the gas-phase oxidative addition Ir(EtCp)(CO) + Si2H6 → Ir(EtCp)(SiH3)2(CO)
functional: ωB97X-D3(BJ)
Hirshfeld charge on the Ir in the first reactant: 0.02 e
Si-Si distance (reacting bond in the second reactant): 2.33 Å
Si-Si Mayer bond order (reacting bond in the second reactant): 0.95
Hirshfeld charge on the Si at the reaction site in the second reactant: 0.2 e

oxidative addition reaction Ir(CH2CHCH2)(CO)3 + CH3CH2I → Ir(CH2CHCH2)(C2H5)I(CO)3 in the gas phase
functional: ωB97X-D3(BJ)
Hirshfeld charge on the Ir in the first reactant: 0.07 e
C-I distance (reacting bond in the second reactant): 2.13 Å
C-I Mayer bond order (reacting bond in the second reactant): 1.03
Hirshfeld charge on the C at the reaction site in the second reactant: -0.08 e